Computed values

r2SCAN+rVV10 gives the reaction Al-O-H* + InMe3 → Al-O-InMe2* + CH4 (next cycle's ligand exchange; following O-H* + AlMe3 → O-AlMe2* + CH4 and then O-AlMe2* + H2O → O-AlMe(OH)* + CH4 and then O-AlMe(OH)* + H2O → O-Al(OH)2* + CH4; the grafted Al is bonded to one O and one OH of the surface) on hydroxylated α-cristobalite SiO₂(101) (single silanols, 4.9 OH/nm²) (simulation cell of area 1.63 nm²) (remark: the reference surface relaxed to a lower form; the starting fragment isn't quite the equation's) an In–O interatomic distance for the new bond in the product structure of 2.29 Å.